Simulation summary

wet chemical oxidation of the Si-Si bond of Si(SiH3)2(OH)-SiH3 (Si cluster model) with aqueous H2O2, 2 further explicit waters, etchant at 1 mol/L, multistep oxidation | ωB97M-V/SMD//B3LYP-D4 (remark: this method missed its lab check; in ωB97M-V/SMD it lies below a neighboring minimum, so is no barrier from that side) | ΔG(separated reactants → TS1) for Si-O formation with 2 H transfers at 25 °C 89.6 kJ/mol
oxidation of the Ge–Si bond in Ge(SiH3)(OH)2-SiH3 (a cluster model of SiGe) by aqueous H2O2 in the presence of F⁻, 3 further explicit waters, etchant at 1 mol/L, its parts already together, multistep oxidation | LC-ωPBE-D3(BJ)/SMD//B3LYP-D4 (remark: this method missed its lab check; no saddle was found, so a constrained structure stands in for it) | ΔG‡(TS1) vs. separated reactants (Si–F formation, 25 °C) 38.6 kJ/mol
scission of the Si–Si bond in the Si native oxide model cluster SiH(OSiH3)2-SiH3 by aqueous OH⁻, 3 further explicit waters, etchant at 1 mol/L, associative path | PBE0-D3(BJ)/SMD//B3LYP-D4 (remark: this method missed its lab check; in ωB97M-V/SMD it lies below a neighboring minimum, so is no barrier from that side) | Gibbs free energy of the first transition state (Si-O bond formation and H transfer) relative to the separated reactants at 25 °C 40.1 kJ/mol | Gibbs energy ΔG of transition state 3 (hydrogen transfer step) with respect to infinitely separated reactants at 25 °C -13.1 kJ/mol
B–O bond cleavage in BF2-OSi(OH)3 (a borosilicate glass cluster model) by HF in aqueous solution, 3 further explicit waters, etchant at 1 mol/L, associative path | ωB97M-V/C-PCM//B3LYP-D4 (remark: this method missed its lab check; in ωB97M-V/SMD it lies below a neighboring minimum, so is no barrier from that side) | Gibbs free energy of the first transition state (B-F bond formation and H transfer) relative to the separated reactants at 25 °C 16.3 kJ/mol
HF2⁻ attack on a WO2(OH)-OWO2OH cluster representing WO3 with W–O bond rupture in aqueous medium, 3 further explicit waters, etchant at 1 mol/L, a path on which the metal first binds the new group | r2SCAN-D4/SMD//B3LYP-D4 (remark: this method missed its lab check; in ωB97M-V/SMD it lies below a neighboring minimum, so is no barrier from that side; includes the metal's uptake of water; the metal may hold too few waters; forms with a further bridge, which can be much lower, were left out) | ΔG‡(TS1) vs. separated reactants (W–F formation, 25 °C) -46.6 kJ/mol | ΔG(TS3, W–O cleavage) vs. separated reactants at 25 °C -57.7 kJ/mol
water attack on the SiN_x model cluster Si(NH2)2F-N(SiH3)2 in the aqueous phase with rupture of the Si–N bond, 3 further explicit waters, in pure water, associative path | r2SCAN-D4/SMD//B3LYP-D4 (remark: this method missed its lab check; in ωB97M-V/SMD it lies below a neighboring minimum, so is no barrier from that side) | ΔG‡(TS1) vs. separated reactants (Si–O formation, 25 °C) 40.6 kJ/mol | G(TS5) − G(separated reactants) for H transfer at 25 °C 4.1 kJ/mol | Gibbs energy of the seventh transition state relative to the separated reactants (Si-N breaks, 25 °C) 11.6 kJ/mol
the aqueous cleavage of the Si-C bond of SiF3-CH2SiH3 (a cluster model of SiC or SiCO) by acid hydrolysis with H3O⁺, 3 further explicit waters, etchant at 1 mol/L, associative path | ωB97M-V/C-PCM//B3LYP-D4 (remark: this method missed its lab check; in ωB97M-V/SMD it lies below a neighboring minimum, so is no barrier from that side; the vibrations don't confirm a saddle; probably too high, as the hydronium must stay beside the bond) | ΔG‡(TS1) vs. separated reactants (Si–O formation, 25 °C) 77.1 kJ/mol
Si–O bond-breaking reaction between H2O and the organosilicate low-k model compound Si(CH3)2(OH)-OSiH3 in the aqueous phase, 3 further explicit waters, in pure water, associative path | PBE0-D3(BJ)/SMD//B3LYP-D4 (remark: this method missed its lab check; in ωB97M-V/SMD it lies below a neighboring minimum, so is no barrier from that side) | ΔG(separated reactants → TS1) for Si-O formation with 2 H transfers at 25 °C 111.2 kJ/mol | Gibbs free energy of TS2 (Si–O bond cleavage with 2 H transfers) relative to the separated reactants at 25 °C 124.1 kJ/mol
aqueous-phase scission of the germanium–silicon bond in Ge(GeH3)(SiH3)(OH)-SiH3 (a molecular model for SiGe) by the F⁻ ion, 3 further explicit waters, etchant at 1 mol/L, direct path with no adduct | ωB97M-V/SMD//B3LYP-D4 (remark: this method missed its lab check; no saddle was found, so a constrained structure stands in for it) | ΔG(TS1) vs. separated reactants (Ge-F forms, Ge-Si breaks, 25 °C) 140.4 kJ/mol
water-induced Si–Ge bond scission in aqueous SiH2F-GeH3 (a molecular model of SiGe), 3 further explicit waters, in pure water, associative path | PBE0-D3(BJ)/SMD//B3LYP-D4 (remark: this method missed its lab check; in ωB97M-V/SMD it lies below a neighboring minimum, so is no barrier from that side) | ΔG(separated reactants → TS1) for Si-O formation with 2 H transfers at 25 °C 59.8 kJ/mol
the aqueous cleavage of the Zr-O bond of Zr(OH)3-OZr(OH)3 (a cluster model of ZrO2) by HO2⁻ (keeping its O-O bond), 3 further explicit waters, etchant at 1 mol/L, a path on which the metal first binds the new group | LC-ωPBE-D3(BJ)/SMD//B3LYP-D4 (remark: this method missed its lab check; no saddle was found, so a constrained structure stands in for it; includes the metal's uptake of water; the metal may hold too few waters; forms with a further bridge, which can be much lower, were left out) | ΔG‡(TS1) vs. separated reactants (Zr–O formation, 25 °C) -64.6 kJ/mol
the aqueous cleavage of the Si-Ge bond of SiH2(OH)-GeH3 (a cluster model of SiGe) by water, 3 further explicit waters, in pure water, associative path | LC-ωPBE-D3(BJ)/SMD//B3LYP-D4 (remark: this method missed its lab check; in ωB97M-V/SMD it lies below a neighboring minimum, so is no barrier from that side) | ΔG(separated reactants → TS1) for Si-O formation with 2 H transfers at 25 °C 88.1 kJ/mol | relative free energy of TS2 at 25 °C (Si-Ge cleavage, separated reactants taken as zero) 96.9 kJ/mol